DFT results

the gas-phase dissociative electron attachment e⁻ + Hdmap → dmap + H⁻, parent molecule: 1-dimethylamino-2-propanol, dmap: 1-dimethylamino-2-propoxyl radical; B2GP-PLYP-D3(BJ)//ωB97X-D3(BJ) (remark: not checked against measurements); thermochemical threshold at 0 K 3.95 eV
gas-phase dissociative electron attachment e⁻ + GeMeBr → GeBr⁻ + CH3; CCSD(T)//ωB97X-D3(BJ) (remark: not checked against measurements); thermochemical threshold at 0 K 1.28 eV
the gas-phase dissociative ionization e⁻ + α-terpinene → C7H9 (SMILES CC1=CC=[C]CC1) + iPr⁺ + 2 e⁻, parent molecule: 1-isopropyl-4-methyl-1,3-cyclohexadiene; CCSD(T)//ωB97X-D3(BJ); thermochemical threshold at 0 K 11.70 eV
gas-phase dissociative ionization e⁻ + PH2(NEt2) → PH(NEt2) + H⁺ + 2 e⁻; PBE0-D3(BJ)//ωB97X-D3(BJ) (remark: not checked against measurements); thermochemical threshold at 0 K 16.59 eV